Computed values

CuCr2Se4 in Fd-3m by r2SCAN => elastic constant (C11) 120 GPa, elastic constant (C12) 60.5 GPa, elastic constant (C44) 32.3 GPa
rhombohedral Ti4Co8Ga3Ge in R-3m, no. 166 by r2SCAN => log moment slope with log volume 1.98, hydrostatic bulk modulus 182 GPa
tetragonal CdZnTe2 in I-42d, no. 122 by r2SCAN+rVV10 => mean Bader basin volume (Cd) 24.2 Å³, mean Bader basin volume (Zn) 17.0 Å³, mean Bader basin volume (Te) 41.7 Å³
RuRh2Au in P4/mmm by r2SCAN => formation energy 0.07 eV per atom
cubic PdCuZn2 in Fm-3m, no. 225 by r2SCAN => volume 13.3 Å³ per atom
La6CmO12 in R-3 by r2SCAN shifted to the HSE06 gap => calculated onset above band gap 0.11 eV, onset of direct absorption at 10 per μm 2.75 eV, direct absorption at 589 nm 2.3 per μm, efficiency of an ideal solar cell 0.5 μm thick by direct absorption 22.7 %
rhombohedral VFeCo4Ga2 in R-3m, no. 166 by r2SCAN => log moment slope with log volume 0.80, hydrostatic bulk modulus 195 GPa
tetragonal Bi3InTe4 in I4/mmm, no. 139 by r2SCAN+rVV10 => states at the Fermi level per eV per atom of its element (Bi 6s) 0.013, states at the Fermi level per eV per atom of its element (Bi 6p) 0.85, states at the Fermi level per eV per atom of its element (In 5s) 0.099, states at the Fermi level per eV per atom of its element (In 5p) 0.14, states at the Fermi level per eV per atom of its element (Te 5s) 0.059, states at the Fermi level per eV per atom of its element (Te 5p) 0.19
monoclinic CaMgF4 in C2/c, no. 15 by r2SCAN => field gradient Vzz (Ca) -1.64 ×10²¹ V/m², field gradient's asymmetry (Ca) 0.47, quadrupole coupling size (Ca) 1.61 MHz, highest NQR line (Ca) 0.338 MHz, field gradient Vzz (Mg) -0.97 ×10²¹ V/m², field gradient's asymmetry (Mg) 0.72
orthorhombic Ca2CuZn5 in Cmcm, no. 63 by r2SCAN => states at the Fermi level 0.44 per eV per atom
orthorhombic La7Co2Ga2 in Cmmm, no. 65 by r2SCAN => reflectance (450 nm) 56 %, reflectance (550 nm) 55 %, reflectance (633 nm) 57 %, reflectance (650 nm) 57 %
monoclinic CaAgVO4 in P21/m, no. 11 by r2SCAN (remark: elastically unstable) => elastic constant (C46) 1.1 GPa